* Co$_2$MnAl$_4$ (No. 107): OFR2 (remark: not the ground state; doubtful: it includes the strain energy of another functional's geometry) ΔH$_f$ -0.2 eV atom⁻¹